Calculations on a surface O atom (bonded to 2 Si; 1.5 Å below the surface's top heavy atom; one of 7 alike) of (0001) face of low quartz (α-SiO2), terminated by geminal silanols at 9.7 per nm² with r2SCAN on r2SCAN+rVV10 geometries yield an O Bader charge (ground state) of -1.62 e and a final-state partial charge on O from Bader analysis, including the charge of the core hole of -0.89 e. Calculations on the point defect Se_O in InGaZnO4 (No. 10) (Ga and Zn ordered in rows, charge +1, spin 1/2, on the O site with 2 Ga and 2 Zn at a mean 2.03 Å, about Cs symmetry, nucleus: Zn with 4 O at 1.90 to 2.03 Å and 1 Se at 2.51 Å, 2.51 Å from the atom with the most spin) with r2SCAN on HSE06 geometries (remark: this charge is never the stable one; the isotropic part lacks core polarization) yield an a_iso(⁶⁷Zn) of -23.1 MHz and a ⁶⁷Zn dipolar hyperfine coupling T (A∥ = a_iso + 2T) of 6.17 MHz.